Calculated properties

PBE gives Ag2In3MgSr2 [#107] (remark: doubtful: it includes the strain energy of another functional's geometry) an alloy formation enthalpy from the P4/mmm parent compounds SrMg2Ag and SrIn2Ag of -8.617 meV/atom.